With CCSD(T)//ωB97X-D3(BJ), we obtain for the gas-phase dissociative electron attachment e⁻ + SiMe3(OiPr) → SiMe2(OiPr)⁻ + CH3 (remark: not checked against measurements) a thermochemical threshold energy at 0 K of 2.94 eV. With r2SCAN ΔSCF, we obtain for the tin–vacancy complex (SnIn–VAs) in CuAu-I ordered In₀.₅Ga₀.₅As (In and Ga in alternate (001) planes (the real alloy is mostly random), charge 0, atom: As with 2 Ga at 2.49 to 2.50 Å, 1 In at 2.65 Å and 1 Sn at 2.73 Å, 2.7 Å from the defect) (remark: such values missed their lab check; one k-point can split like atoms by about 0.3 eV) a core-level As 3d binding-energy shift (relative to the perfect crystal) of 0.07 eV, an initial-state part of the As 3d shift (relative to the perfect crystal) of 0.17 eV and a final-state (screening) part of the As 3d shift (relative to the perfect crystal) of -0.10 eV. Calculations on a Ga atom (bonded to 4 O; 3.33 Å from the defect) at an O vacancy holding two H (charge 0; as two H on metals; the missing O was bonded to 3 Ga; nearest metals Ga at 2.0 Å, Ga at 2.1 Å, Ga at 2.5 Å, Ga at 3.4 Å and In at 3.5 Å) in a-In-Ga-O (cation ratio In:Ga = 1:5) with HSE06 on r2SCAN geometries (remark: such values missed their lab check; a learned potential made the glass) yield a quadrupole coupling C_Q of ⁷¹Ga of 15.4 MHz. Calculations on an O atom (bonded to 1 In, 1 Ga and 2 Zn; 3.35 Å from the defect) at interstitial H (charge +1; as a hydroxyl; nearest metals Ga at 2.5 Å, In at 2.7 Å, In at 3.0 Å, Zn at 3.0 Å and Ga at 3.1 Å) in amorphous In-Ga-Zn-O (In:Ga:Zn = 1:2:1) with DFT (r2SCAN) (remark: such values missed their lab check; a learned potential made the glass) yield a quadrupole coupling C_Q of ¹⁷O of -0.90 MHz and a field-gradient asymmetry η of 0.21. Calculations on HBr adsorbed on α-quartz SiO2(0001) with 9.7 F per nm² (coverage 0.70 per nm², intact) with r2SCAN+rVV10 (remark: not checked against measurements) yield an adsorption energy (negative if bound) of -0.20 eV. Calculations on the fluorine–iron complex (FN–FeGa) in wurtzite GaN (charge +2, spin 5/2, about Cs symmetry, nucleus: Ga with 4 N at 1.94 to 1.95 Å, 3.23 Å from the atom with the most spin) with DD-PBE0 on HSE06 geometries yield a quadrupole coupling eQVzz/h of ⁶⁹Ga of -6.52 MHz and a net spin on the atom (in its Voronoi cell) of 0.015 electrons. Calculations on Nb substituting for Pt at the unstable stacking fault for 1/6[11-2] slip on (111) in Pt (space group Fm-3m, No. 225) with DFT (r2SCAN) yield a Bader charge of Nb (on the site nearest the fault plane) of 1.78 e, a distance from Nb to its nearest atom (on the site nearest the fault plane) of 2.735 Å, a Bader charge of Nb (far from the fault) of 1.78 e, a distance from Nb to its nearest atom (far from the fault) of 2.749 Å and a relaxation volume (far from the fault) of 1.5 Å³. Calculations on tin-doped GaAs (F-43m) with a dopant concentration of 6.9×10²⁰ atoms/cm³ (3.12% of the arsenic replaced) (periodic array of neutral dopants, at the undoped r2SCAN lattice, no spin-orbit coupling) with DFT (r2SCAN) (remark: not checked against measurements; the mass is rough, as the band is strongly mixed) yield a band velocity relative to the undoped band's (corrected for the array's band folding, at the Fermi surface) of 1.01. Calculations on the carbon–lithium complex (C_{As}–Liᵢ) in cubic GaAs (charge 0, atom: C with 4 Ga at 2.08 to 2.10 Å and 1 Li at 2.21 Å, part of the defect) with DFT (r2SCAN) yield a Bader charge of C (ground state) of -1.34 e. With RPBE on r2SCAN geometries, we obtain for Zr in solid solution in Ta₂C (space group P-3m1, No. 164) (rich limits set by the pure elements or spontaneous vacancies, ignoring other compounds) (remark: the same calculation in r2SCAN missed its lab check) an equilibrium activation energy of diffusion by Ta vacancies, from its most stable site (Ta-rich) of 8.27 eV and an equilibrium activation energy of diffusion by Ta vacancies, from its most stable site (C-rich) of 7.28 eV. Calculations on a freestanding 0.8-nm-thick (10-10)-oriented thin film of Pt₂Al₃ (space group P-3m1, No. 164) (7 atomic layers, both faces Al-terminated, 300 K, current along [0001]) with RPBE on rescaled r2SCAN geometries (remark: not checked against measurements) yield a ballistic conductance per width of 2.36 G₀/nm, a ballistic conductance per cross-sectional area of 0.225 ×10¹⁵ S/m², a ratio to the bulk's ballistic conductance per area of 0.698 and a ratio to the bulk's conductivity (at the same constant relaxation time) of 0.571. With r2SCAN+rVV10, we obtain for the etch step (*Ge)(*GeH)2Ge• + SF4(g) → (*Ge)(*GeH)2GeF + SF3(g) (the dangling bond taking F from SF4) on Ge(110), with one H on each top Ge atom (1.36 nm² cell) (remark: a structure isn't fully relaxed) a length of the new Ge-F bond in the product of 1.78 Å. Calculations on H interstitial (H_i) near the interface, o-HfO₂(100) on a-SiO₂ (0.7 Å into the amorphous SiO2 from interface 1, bonded to 1 O at charge +1, bonded to 1 Si at charge -1) with HISS (remark: one site in one model; a metastable level in HSE06; the same calculation in HSE06 missed its lab check) yield a transition level above valence band of orthorhombic HfO2 (0/-1) of 1.60 eV. Calculations on an Al atom (bonded to 3 Cl, and to O of the surface) of intact adsorbed AlCl3 on clean anatase TiO₂(101) (coverage 0.86 per nm²) with HSE06 ΔSCF on r2SCAN+rVV10 geometries (remark: its lab check passed, but had no case like this; its calibration, in a metal, may not carry over) yield a core-level Al 2p3/2 binding energy (from the vacuum level of the adsorbate-free surface, calibrated to one measured line) of 80.20 eV. Calculations on substitutional tungsten on the lanthanum site (WLa) in cubic La₂O₃ (on the 24d site with 6 O neighbours at a mean 2.45 Å) with hybrid DFT (HSE06) yield a highest stable charge of 3 e. With r2SCAN+rVV10, we obtain for the antipolar Pbca phase of ZrO₂ (clamped to the polar phase's (011) plane at +2% biaxial strain, in its own lowest orientation) a mean Bader charge of Zr of 2.69 e and a mean Bader charge of O of -1.35 e.